Computed values

With r²SCAN, we obtain for a N-for-S substitution (next to 2 Nb and 1 Ti) in orthorhombic TiNbS₄ in Cmmm (1 in 16) a substitution energy E_sub of 0.76 eV. With PET-MAD-S 1.6 (machine-learned potential), we obtain for triclinic Sn₄Se₇S in P1 a compression modulus of 16 GPa. Calculations on hexagonal Zr₆FeTe₂ in P6̄2m with r²SCAN yield a volume per atom of 21.2 Å3/atom. With rVV10, we obtain for a Bi-for-Si substitution in rhombohedral MgSiTe₃ in R3m (1 in 7) a substitution energy E_sub of -0.41 eV. With GGA-PBE, we obtain for the (110) surface of zinc-blende GaP in F-43m (11.7 Å film) an E_surf of 0.74 J m-2. In experiments on it, the surface energy is 1.9 J/m² (zinc-blende, (110) face). Calculations on Sn substituting for C in CSi2 in P-3m1 (1 in 8) with SCAN yield a D(E) averaged from about 0.4 eV below to about 0.4 eV above EF of 0.172 states/eV per atom. Calculations on cubic K₂TaBiO₆ in Fm3̄m with WC (remark: doubtful: the cell and its end members may not have kept one structure) yield a mixing energy relative to KTaO₃ and KBiO₃ in the Pm3̄m structure of 2.213 meV atom⁻¹. With GGA-PBE, we obtain for a neutral La vacancy in La2C3 in I-43d (40-atom cell) an average outward displacement of the defect's nearest neighbors of 0.209 Å and a maximum atomic displacement in the host lattice of 0.365 Å.